Computed values

BaTeO3 in R3m
functional: a calculation of effective masses (r²SCAN on HSE06's structure, without spin-orbit coupling)
average hole effective mass (r2SCAN): 0.32 m_e
conduction-band density of states effective mass: 0.80 m_e
electron effective mass in the lightest direction: 0.48 m_e
heaviest principal electron mass: 0.48 m_e
CB to CB+1 separation ΔE at the CBM k-point: 0.00 eV
m*_DOS,h: 0.30 m_e

GaSn2TaO6 in R3
functional: a calculation of effective masses (r²SCAN on HSE06's structure, without spin-orbit coupling)
average hole effective mass (r2SCAN): 0.63 m_e
conduction-band density of states effective mass: 4.57 m_e
electron effective mass in the lightest direction: 1.14 m_e
heaviest principal electron mass: 1.98 m_e
CB to CB+1 separation ΔE at the CBM k-point: 0.33 eV
m*_DOS,h: 0.64 m_e

SnGeO3 in R-3
functional: a calculation of effective masses (r²SCAN on HSE06's structure, without spin-orbit coupling)
average hole effective mass (r2SCAN): 0.66 m_e
conduction-band density of states effective mass: 3.75 m_e
electron effective mass in the lightest direction: 0.90 m_e
heaviest principal electron mass: 1.54 m_e
CB to CB+1 separation ΔE at the CBM k-point: 0.82 eV
m*_DOS,h: 0.78 m_e

BaSrBiTaO6 in P21
functional: a calculation of effective masses (r²SCAN on HSE06's structure, without spin-orbit coupling)
average hole effective mass (r2SCAN): 8.74 m_e
conduction-band density of states effective mass: 0.96 m_e
electron effective mass in the lightest direction: 0.70 m_e
heaviest principal electron mass: 1.43 m_e
CB to CB+1 separation ΔE at the CBM k-point: 0.19 eV
m*_DOS,h: 9.67 m_e

KBiO2 in C2/c
functional: a calculation of effective masses (r²SCAN on HSE06's structure, without spin-orbit coupling)
average hole effective mass (r2SCAN): 1.50 m_e
conduction-band density of states effective mass: 0.77 m_e
electron effective mass in the lightest direction: 0.51 m_e
heaviest principal electron mass: 1.56 m_e
CB to CB+1 separation ΔE at the CBM k-point: 1.62 eV
m*_DOS,h: 1.95 m_e

NaAgCl2 in P4/mmm
functional: a calculation of effective masses (r²SCAN on HSE06+D3's structure, without spin-orbit coupling)
average hole effective mass (r2SCAN): 0.80 m_e
conduction-band density of states effective mass: 0.32 m_e
electron effective mass in the lightest direction: 0.32 m_e
heaviest principal electron mass: 0.34 m_e
CB to CB+1 separation ΔE at the CBM k-point: 3.50 eV
m*_DOS,h: 2.75 m_e